RhH2F6 [C2/c] | r²SCAN+rVV10 shifted to the HSE06 gap | theoretical excess of the optical onset over the energy gap: 0.00 eV | direct optical absorption onset E_onset at 10 μm⁻¹: 4.20 eV | direct-transition absorption coefficient α(589 nm): 0.00 per μm | ideal PCE at 0.5 μm absorber thickness (direct transitions only): 7.8 %
KRuCl6 [R-3] | r²SCAN+rVV10 shifted to the HSE06 gap | theoretical excess of the optical onset over the energy gap: 0.03 eV | direct optical absorption onset E_onset at 10 μm⁻¹: 1.88 eV | direct-transition absorption coefficient α(589 nm): 30 per μm | ideal PCE at 0.5 μm absorber thickness (direct transitions only): 25.8 %
hafnium oxysulfide (HfOS) [P4/nmm] | r²SCAN shifted to the HSE06 gap | theoretical excess of the optical onset over the energy gap: 0.82 eV | direct optical absorption onset E_onset at 10 μm⁻¹: 3.66 eV | direct-transition absorption coefficient α(589 nm): 0.070 per μm | ideal PCE at 0.5 μm absorber thickness (direct transitions only): 8.6 %
Cu2TiS3 [C2/m] | r²SCAN shifted to the HSE06 gap | theoretical excess of the optical onset over the energy gap: 0.28 eV | direct optical absorption onset E_onset at 10 μm⁻¹: 1.54 eV | direct-transition absorption coefficient α(589 nm): 17 per μm | ideal PCE at 0.5 μm absorber thickness (direct transitions only): 24.1 %
potassium arsenide (K3As) [P63/mmc] | r²SCAN+rVV10 shifted to the HSE06 gap | theoretical excess of the optical onset over the energy gap: 0.13 eV | direct optical absorption onset E_onset at 10 μm⁻¹: 1.86 eV | direct-transition absorption coefficient α(589 nm): 15 per μm | ideal PCE at 0.5 μm absorber thickness (direct transitions only): 22.2 %
YCu5S4 [Immm] | r²SCAN shifted to the HSE06 gap | theoretical excess of the optical onset over the energy gap: 0.03 eV | direct optical absorption onset E_onset at 10 μm⁻¹: 2.36 eV | direct-transition absorption coefficient α(589 nm): 6.3 per μm | ideal PCE at 0.5 μm absorber thickness (direct transitions only): 31.6 %
La2MnZrS6 [P21/c] | r²SCAN shifted to the HSE06 gap | theoretical excess of the optical onset over the energy gap: 0.25 eV | direct optical absorption onset E_onset at 10 μm⁻¹: 2.81 eV | direct-transition absorption coefficient α(589 nm): 0.00 per μm | ideal PCE at 0.5 μm absorber thickness (direct transitions only): 11.1 %
LiAgGeO3 [Pnma] | r²SCAN shifted to the HSE06 gap | theoretical excess of the optical onset over the energy gap: 1.11 eV | direct optical absorption onset E_onset at 10 μm⁻¹: 4.53 eV | direct-transition absorption coefficient α(589 nm): 0.00 per μm | ideal PCE at 0.5 μm absorber thickness (direct transitions only): 0.8 %